HSE06 gives Pt incorporated on the Si sublattice in beta-Si3N4 (minimum-energy configuration at every charge state) (remark: not checked against measurements) a relaxation volume at charge -1, Fermi level at the top of the valence band of 7.7 Å^3 and a relaxation volume (charge state -1, electron reservoir at the CBM) of 5.5 Å^3. DD-r2SCAN predicts that K in an interstitial position in alpha-quartz SiO2 (minimum-energy configuration at every charge state) (remark: depends on the cell's size; not checked against measurements) has a relaxation volume at charge +1, Fermi level at the top of the valence band of 31.8 Å^3, a relaxation volume (charge state +1, electron reservoir at the CBM) of 52.5 Å^3, a change in formation energy per unit tensile biaxial strain in the (001) plane for charge state +1 with the Fermi level at the valence band maximum of -153 meV/%, a strain derivative of the defect formation energy for uniaxial stress along [100] (tensile strain positive), charge state +1, EF at the VBM, minimum over defect orientations of -84 meV/% and a maximum strain derivative of the defect formation energy over orientations, uniaxial tension along [100], charge state +1, Fermi level at the VBM of -28 meV/%. r2SCAN (VASP) predicts that Zr on Si's site at the stacking fault (4,1) on (0001) in SiC (P63mc) (4H polytype, Zhdanov numbers counted towards the Si face, charge 0) has a relaxation volume far from the fault of 10.8 Å^3. HSE06 gives C incorporated on the N sublattice next to B incorporated on the Al sublattice in wurtzite AlN (P63mc, hexagonal) (minimum-energy configuration at every charge state) (remark: not checked against measurements) a relaxation volume of the defect with charge 0 of -6.5 Å^3, a formation energy sensitivity to equibiaxial tensile strain in the (001) plane for the defect with charge 0, ∂E_form/∂ε of 83 meV/%, a strain derivative of the defect formation energy for uniaxial stress along [100] (tensile strain positive), charge state 0, minimum over defect orientations of 24 meV/% and a strain derivative of the defect formation energy for uniaxial stress along [100] (tensile strain positive), charge state 0, maximum over defect orientations of 35 meV/%. r2SCAN gives substitutional O (O_Al) in the off-centre configuration in cubic RhAl (Pm-3m, cubic) a defect relaxation volume (216-site supercell) of 2.0 Å^3, a nearest defect atom–Al distance of 1.75 Å, a displacement of the O defect atom from its site center of 1.37 Å and a Bader charge of the O defect atom of -1.29 e. r2SCAN gives Os incorporated on the Hf sublattice in monoclinic HfO2 (P21/c, monoclinic) (minimum-energy configuration at every charge state) (remark: not checked against measurements) a relaxation volume at charge -1, Fermi level at the top of the valence band of 1.8 Å^3 and a relaxation volume (charge state -1, electron reservoir at the CBM) of 0.9 Å^3. PBEsol predicts that a Ge-vacancy complex in fcc Cu (minimum-energy geometry along the jump path) (remark: a rival form or path lies close; this method missed its lab check) has an Ω_rel of -1.0 Å^3. HSE06 gives a Zn-on-Ga antisite next to W incorporated on the In sublattice in monoclinic InGaZnO4 (P2/m, monoclinic) (cation-ordered supercell, global-minimum configuration found per charge state) (remark: not checked against measurements) a relaxation volume of the defect with charge 0 of 0.7 Å^3. HSEsol gives an As-vacancy complex in c-Si (minimum-energy configuration at every charge state) a relaxation volume at charge +1, Fermi level at the top of the valence band of -13.5 Å^3, a relaxation volume (charge state +1, electron reservoir at the CBM) of -16.2 Å^3, a (dE_f/dε_∥)_min over orientations, (001) biaxial strain, tension positive, q = +1, EF = E_VBM of 55 meV/%, an upper bound over defect orientations of the formation energy change per unit tensile biaxial strain in the (001) plane, charge +1, Fermi level at VBM of 204 meV/%, a strain derivative of the defect formation energy for uniaxial stress along [110] (tensile strain positive), charge state +1, EF at the VBM, minimum over defect orientations of -18 meV/% and a maximum strain derivative of the defect formation energy over orientations, uniaxial tension along [110], charge state +1, Fermi level at the VBM of 183 meV/%. r2SCAN gives Ge incorporated on the Al sublattice in θ-CuAl2 (remark: not checked against measurements) an Ω_rel of 1.4 Å^3, a dE_f/dε for biaxial strain in the (001) plane, tension positive of 17 meV/% and a strain coefficient of the formation energy for uniaxial stress along [100], tension positive of 5 meV/%. DD-r2SCAN predicts that C incorporated on the O sublattice next to Al incorporated on the In sublattice in bixbyite In2O3 (minimum-energy configuration at every charge state) (remark: not checked against measurements) has a relaxation volume at charge +2, Fermi level at the top of the valence band of 7.7 Å^3, a relaxation volume (charge state +2, electron reservoir at the CBM) of 19.1 Å^3, a (dE_f/dε_∥)_min over orientations, (001) biaxial strain, tension positive, q = +2, EF = E_VBM of -174 meV/%, an upper bound over defect orientations of the formation energy change per unit tensile biaxial strain in the (001) plane, charge +2, Fermi level at VBM of 83 meV/%, a strain derivative of the defect formation energy for uniaxial stress along [110] (tensile strain positive), charge state +2, EF at the VBM, minimum over defect orientations of -91 meV/% and a maximum strain derivative of the defect formation energy over orientations, uniaxial tension along [110], charge state +2, Fermi level at the VBM of 78 meV/%. r2SCAN predicts that interstitial Ti in wurtzite GaN (P63mc) (in its lowest form at each charge) (remark: not checked against measurements) has a relaxation volume at charge +3, Fermi level at the top of the valence band of 17.3 Å^3, a relaxation volume (charge state +3, electron reservoir at the CBM) of 34.4 Å^3, a change in formation energy per unit tensile biaxial strain in the (001) plane for charge state +3 with the Fermi level at the valence band maximum of -426 meV/% and a formation energy strain slope, uniaxial tension ∥ [100], q = +3, EF − E_VBM = 0 of -144 meV/%. PBEsol predicts that W incorporated on the Ni sublattice in beta-NiAl (remark: not checked against measurements) has an Ω_rel of 8.7 Å^3, a dE_f/dε for biaxial strain in the (001) plane, tension positive of -65 meV/% and a strain coefficient of the formation energy for uniaxial stress along [100], tension positive of -20 meV/%. HSE06 gives Si on Al's site next to a vacancy of O in theta-Al2O3 (C2/m) (in its lowest form at each charge) (remark: not checked against measurements) a relaxation volume at charge +1, Fermi level at the top of the valence band of -3.2 Å^3, a relaxation volume (charge state +1, electron reservoir at the CBM) of 4.0 Å^3, a change in formation energy per unit tensile biaxial strain in the (001) plane for charge state +1 with the Fermi level at the valence band maximum of 68 meV/% and a formation energy strain slope, uniaxial tension ∥ [100], q = +1, EF − E_VBM = 0 of -54 meV/%. DD-r2SCAN predicts that Si incorporated on the Ga sublattice next to N incorporated on the O sublattice in β-Ga2O3 (minimum-energy configuration at every charge state) (remark: not checked against measurements) has a relaxation volume of the defect with charge 0 of -3.0 Å^3, a formation energy sensitivity to equibiaxial tensile strain in the (001) plane for the defect with charge 0, ∂E_form/∂ε of 32 meV/% and a dE_f/dε (uniaxial stress ∥ [100], tensile ε > 0, q = 0) of -22 meV/%. HSE06 predicts that H in an interstitial position next to As on a lattice site in cubic C (Fd-3m, cubic) (minimum-energy configuration at every charge state) (remark: the pair may not be bound) has a relaxation volume at charge +1, Fermi level at the top of the valence band of 15.7 Å^3, a relaxation volume (charge state +1, electron reservoir at the CBM) of 16.6 Å^3, a (dE_f/dε_∥)_min over orientations, (001) biaxial strain, tension positive, q = +1, EF = E_VBM of -848 meV/%, an upper bound over defect orientations of the formation energy change per unit tensile biaxial strain in the (001) plane, charge +1, Fermi level at VBM of -741 meV/%, a strain derivative of the defect formation energy for uniaxial stress along [110] (tensile strain positive), charge state +1, EF at the VBM, minimum over defect orientations of -534 meV/% and a maximum strain derivative of the defect formation energy over orientations, uniaxial tension along [110], charge state +1, Fermi level at the VBM of -306 meV/%. r2SCAN predicts that substitutional N (N_Os) in the off-centre configuration in tetragonal Os2Al3 (I4/mmm, tetragonal) has a defect relaxation volume (245-site supercell) of 1.7 Å^3, a nearest defect atom–Al distance of 1.82 Å, a displacement of the N defect atom from its site center of 1.26 Å and a Bader charge of the N defect atom of -2.63 e. PBEsol gives a Ge-vacancy complex in fcc Al (minimum-energy geometry along the jump path) (remark: this method missed its lab check) an Ω_rel of -4.0 Å^3.